First-principles data

Y4P3Sb (Cmmm), on the lattice of Y4As3Sb | OFR2 | density of states within about 0.2 eV of the Fermi energy 0.099 states/eV per atom
ScMgAl (Imma) | PBEsol | density of states within about 0.2 eV of the Fermi energy 0.969 states/eV per atom | Voigt–Reuss–Hill shear modulus 45.77 GPa | Hill Young's modulus EH 111.8 GPa | polarization-averaged intraband plasma energy 4.148 eV | (ρλ)_avg over directions 11.86 10⁻¹⁶ Ω m² | Poisson's ratio (Voigt–Reuss–Hill average) 0.222